harmonic transition-state theory on RPBE//rev-vdW-DF2 run on Hhfac* → hfac* + H* on the Rh(100) surface, Hhfac: hexafluoroacetylacetone (enol), hfac: hexafluoroacetylacetonate finished: log10(k_f/s⁻¹) at 200 °C = 5.5, log10(k_f/s⁻¹) at 300 °C = 7.0, log10(k_f/s⁻¹) at 400 °C = 8.0, log10 of the reverse rate coefficient in s⁻¹ per surface site at 300 °C, for unit coverages of the reacting species = 5.0, log10 of the fraction of gas-phase collisions with the surface that lead to reaction at 300 °C = -8.8